Computed values

| crystal | symmetry | case | method | result |
|---|---|---|---|---|
| titanium monosilicide | Pnma | V_Si–He complex, He coordinated by 3 Ti | r²SCAN | shortest He-Ti interatomic distance 1.87 Å; d(He–V_Si) with the vacancy at the nearest ideal Si site 0.89 Å |
| titanium trialuminide | I4/mmm | helium interstitial defect (He$_{i}$), lowest-energy site, He coordinated by 1 Ti and 4 Al | r²SCAN | shortest He-Ti interatomic distance 1.74 Å; shortest He-Al interatomic distance 2.20 Å; shortest distance from He to any Ti site of the undistorted host lattice 1.65 Å |